We ran HSE06 on La8O4SeS7 (P1) (remark: doubtful: it includes the strain energy of another functional's geometry) and found that its alloy formation enthalpy from the P21/c parent compounds La2OSe2 and La2OS2 is 5.499 meV/atom.